First-principles data

CuIn$_{8}$(PF$_{6}$)$_{7}$F$_{6}$ in P1 by r2SCAN meta-GGA => bulk modulus B 11 GPa
Zr3Hg in Pm-3n by r²SCAN+rVV10 => total magnetic moment per atom 0.00 μB per atom
RuIn$_{15}$Sb$_{8}$P$_{8}$ in C2 by r²SCAN+rVV10 => atomic volume 29.1 A^3/atom
Hf$_{5}$CuSb$_{3}$ in P6$_{3}$/mcm by r²SCAN+rVV10 => shear modulus μ 77 GPa, elastic modulus 194 GPa
Ca$_{2}$HfO$_{4}$ in Pbam by r2SCAN meta-GGA => calculated density 5.85 g/cm³, decomposition energy (negative if stable) 3 meV atom⁻¹, atomisation energy per atom 6.67 eV/atom
Fe$_{3}$AlSi$_{2}$ (103) surface in P4/mmm, spin-unpolarized by r2SCAN meta-GGA => surface formation energy 2.45 J/m²
Rb$_{2}$MoAs$_{2}$O$_{9}$ in P$\bar{1}$ by r²SCAN+rVV10 => calculated density 4.11 g/cm³, decomposition energy (negative if stable) -14 meV atom⁻¹, atomisation energy per atom 4.67 eV/atom
CaPd$_{2}$Cu$_{3}$ (11$\bar{2}$1) surface in P6/mmm by r2SCAN meta-GGA (remark: on (11−21), C next to Pd, H to Cu and Pd) => r²SCAN barrier height ΔE‡ for dissociating adsorbed CH$_{4}$ 1.17 eV, r2SCAN activation energy for CH$_{4}$ dissociation from the gas phase 0.959 eV, r2SCAN dissociative adsorption energy of CH$_{4}$ (adjacent fragments) 0.56 eV, transition-state (TS) energy for CH$_{4}$ splitting at the r2SCAN level 0.96 eV
Nb$_{5}$Te$_{4}$ (110) surface in I4/m by r²SCAN+rVV10 => surface formation energy 0.59 J/m²
GeSi$_{2}$S$_{6}$ in C2/c by r²SCANh => atomic volume 22.8 A^3/atom
monoclinic Ga$_{2}$Se$_{3}$ (100) surface by r2SCAN meta-GGA (remark: may be polar) => surface formation energy 0.47 J/m²
CaCdW$_{2}$O$_{8}$ in I$\bar{4}$ by HSE06 hybrid DFT => total magnetic moment per atom 0.00 μB per atom
fresnoite-type Rb$_{2}$V$_{3}$O$_{8}$ (001) surface by r²SCAN+U (remark: may be polar) => surface formation energy 0.41 J/m²
La4NiO8 in Cmmm by r²SCAN+U => ΔH$_{f}$ -3.07 eV/atom
ZnBe$_{2}$Se$_{3}$ in Cc by r2SCAN meta-GGA => hydrogenic donor ionization energy E$_{D}$ 87.3 meV, donor Bohr radius 9.9 Å, static permittivity ε$_{s}$ in the screened Coulomb potential of a point charge 8.3
Ti2NbGe2 in P4/mbm, (111) surface by r2SCAN meta-GGA => electron work function 4.27 eV
Mn3CuAl4 in Pmmm, (112) surface by r2SCAN meta-GGA (remark: on (112), next to Al and Mn) => r²SCAN barrier height ΔE‡ for dissociating adsorbed N$_{2}$ 1.37 eV, r2SCAN activation energy for N$_{2}$ dissociation from the gas phase 1.12 eV, r2SCAN dissociative adsorption energy of N$_{2}$ (adjacent fragments) -1.05 eV, transition-state (TS) energy for N$_{2}$ splitting at the r2SCAN level 1.119 eV
Hf$_{23}$VN$_{12}$ in Pmm2, spin-unpolarized by r2SCAN meta-GGA => atomic volume 15.2 A^3/atom
BiInS$_{2}$ in R$\bar{3}$m, neutral bismuth vacancy (V$_\text{Bi}$), under bismuth-rich conditions by r²SCAN+rVV10 => E$_{f}$ 1.06 eV
monoclinic InNbO$_{4}$ (11$\bar{1}$) surface, slab: large by the study of adsorption in HSE06+D4 (starting from r²SCAN+rVV10's structures) => CO adsorption energy (HSE06+D4) -0.61 eV
La$_{6}$SbI$_{8}$ in R$\bar{3}$ by r²SCAN+rVV10 => atomic volume 38.7 A^3/atom
PrInS$_{2}$ in R$\bar{3}$m by HSE06 hybrid DFT (remark: 4f levels left out) => calculated energy band gap 1.52 eV
CrNi$_{15}$Sb$_{4}$ in P2$_{1}$/m by r2SCAN meta-GGA => shear modulus μ 66 GPa, elastic modulus 177 GPa
Ga$_{2}$SiTe in I$\bar{4}$2d, aluminum interstitial (Al$_\text{i}$) by r²SCAN+rVV10 (remark: with one Ga atom pushed out of its site, may include the filling of a band) => intercalation voltage for one added Al atom -0.78 V